According to PBEsol, CsAlSiO4 (C2) has a ρ of 3.671 g/cm^3 and a mean NN distance of 1.847 Å.
According to PBEsol, YSc2Ga2N5 (R3m) has a ρ of 5.822 g/cm^3, a mean NN distance of 2.208 Å, a lattice constant a of 3.183 Å, a c-axis length of 37.86 Å and a mean bond length between the Ga site and its 6 nearest neighbours of 2.180 Å.